Computed values

Within r²SCAN, MgAs<sub>2</sub> (space group I4<sub>1</sub>22) is found to have a largest linear electro-optic coefficient of 0.43 pm/V, a largest product of the cubed refractive index and the Pockels coefficient of 12.4 pm/V and a maximum electro-optic figure of merit n³r/ε (ε along the field) of 1.00 pm/V.
Mobile holes (h⁺) in TiSrN<sub>2</sub> (space group P4/nmm) was studied in r2SCAN + SOC (remark: The undoped crystal's own electrons and holes change the coefficient by 10 μV/K or more up to 10¹⁸ per cm³ at 900 K, and the second set's often at heavier doping and lower temperature too. Those values hang on the gap, and on giving electrons and holes the same relaxation time. r2SCAN usually makes a gap too narrow. HSE06 gives these bands a gap of 1.94 eV), where its Seebeck coefficient (1e+18 cm⁻³ doping, 900 K) equals 726 μV/K, its Seebeck coefficient (1e+19 cm⁻³ doping, 900 K) equals 572 μV/K, its Seebeck coefficient (1e+20 cm⁻³ doping, 900 K) equals 376 μV/K and its Seebeck coefficient (1e+21 cm⁻³ doping, 900 K) equals 187 μV/K.